First-principles data

## Zr4NiPd3Sn4 (space group Fmm2)
rev-vdW-DF2 results
calculated band gap: 0.0 eV

## VZn5Ag2 (space group I4/mmm), on the lattice of VAu5Ag2
PBEsol+DMFT results
largest lasting moment of a d shell in the paramagnet: 3.172 μB
largest instantaneous moment of a d shell: 3.504 μB

## PtNb2S4Se2 (space group C2/m), +1.2% biaxial strain in the (010) plane
GFN1-xTB (tight binding) results
density of states within about 0.2 eV of the Fermi level: 0.304 states/eV per atom

## Co2NiIn (space group P4/mmm)
DFT (r2SCAN) results
density: 9.250 g/cm³
mean distance to the nearest neighbour: 2.538 Å
lattice constant a: 3.589 Å
lattice constant c: 4.060 Å
mean distance from the In site to its 12 nearest neighbours: 2.652 Å

## KLiAuAs (space group R3m)
DFT (r2SCAN) results
energy of formation: -0.6 eV/atom

## stannite Cu2CdSiTe4 (space group I-42m), -3% biaxial strain in the (100) plane
DFT (r2SCAN) results
energy relative to the unstrained cell: 11.16 meV/atom
mean in-plane stress, positive in tension: -2.371 GPa

## CsCl-type stannous telluride
v2-sregTM results
density of states within about 0.2 eV of the Fermi level: 0.696 states/eV per atom
mean Fermi velocity: 7.196 10⁵ m/s

## NiAl3 (space group Pmmm), -1.6% biaxial strain in the (001) plane
DFT (r2SCAN) results
density of states within about 0.2 eV of the Fermi level: 0.356 states/eV per atom
mean Fermi velocity: 8.248 10⁵ m/s
mean in-plane stress, positive in tension: -1.782 GPa